{"formula": "C15 ScNi2", "xc": "optB88-vdW", "density of states within about 0.4 eV of the Fermi level [states/eV per atom]": 0.819}
{"formula": "La2ScAlO6", "sg": "R-3, #148", "case": "neutral Sc on the La site (Sc_La), 30-atom supercell", "xc": "DFT-PBE", "remark": "doubtful: the cell, or its vacuum, may be too small for this result", "mean outward shift of the defect site's first shell of neighbours [Å]": -0.313, "largest shift of a host atom [Å]": 0.321}
{"formula": "Sb6STe8", "sg": "C2/m, #12", "case": "sheet, layer count 2", "xc": "PBE+D3(BJ)", "calculated band gap [eV]": 0.4}
{"formula": "cubic BaSnO3", "sg": "Pm-3m", "case": "neutral O interstitial, 40-atom cell, from the pure elements", "xc": "PBE+D3", "remark": "doubtful: it includes the strain energy of another functional's geometry", "defect formation energy [eV]": 1.6}
{"formula": "Fe2Co3", "sg": "I4/mmm, #139", "case": "(001)-oriented surface, 21.3 Å thick layer", "xc": "DFT-PBEsol", "net moment [μB per atom]": 2.1}
{"formula": "diamond cubic Si", "case": "(111)-oriented surface, film thickness: 9.5 Å, termination: H", "xc": "DFT-PBE", "electron affinity [eV]": 3.7}
{"formula": "MoSSe", "sg": "P-3m1, #164", "case": "sheet, layer count 2", "xc": "PBE+D3(BJ)", "ionization potential [eV]": 4.6}
{"formula": "LiFeTiO4", "sg": "C2, #5", "xc": "mBJ", "largest spin moment on one atom [μB]": 4.028}